Simulation summary

r2SCAN meta-GGA predicts that Hf on Si's site near Si on Co's site in CoSi2 (No. 225) (remark: not checked against measurements) has a formation energy relative to that of off-center Hf on Co's site of -0.51 eV.